Calculations on Ti4AuAsP2 (P-6m2) with PBEsol yield a theoretical band-gap energy of 0.00 eV. Calculations on C5H5N3O (P-1) with HSE06+D3(BJ) yield a theoretical band-gap energy of 3.77 eV. Calculations on IrSbTe (P2_13) ((111) plane strained biaxially by -1%) with r²SCANh yield a theoretical band-gap energy of 1.35 eV. Calculations on C6H9FO4 (P2_12_12_1) with evGW@r²SCAN yield a theoretical band-gap energy of 9.00 eV. Calculations on Fe3B (I-42m) (+3% biaxial strain in the (001) plane) with HSE06 yield a theoretical band-gap energy of 0.00 eV. With PBEsol, we obtain for YCr2Si2 (I4/mmm) ((001) biaxial strain, ε∥ = +2%, ε⊥ = 0) a theoretical band-gap energy of 0.00 eV. Calculations on Ge2AlTaO6 (R3) with HSE06 yield a theoretical band-gap energy of 3.16 eV. Calculations on C19Cr2Fe3O19Sb2 (P-1) with rev-vdW-DF2 yield a theoretical band-gap energy of 1.61 eV. With r2SCAN, we obtain for PdIn (P6/mmm) a theoretical band-gap energy of 0.00 eV. Experimentally, PdIn (B2, Pm-3m) has a band gap of 0 eV (a metal, no gap). Calculations on Ag2CdGeTe3Se (Cm) with HISS yield a theoretical band-gap energy of 0.93 eV. Calculations on ReFeCoGe (F-43m) with HSE06 yield a theoretical band-gap energy of 0.00 eV. Calculations on ScGaH4F2 (I4/mmm) with PBEsol yield a theoretical band-gap energy of 1.60 eV.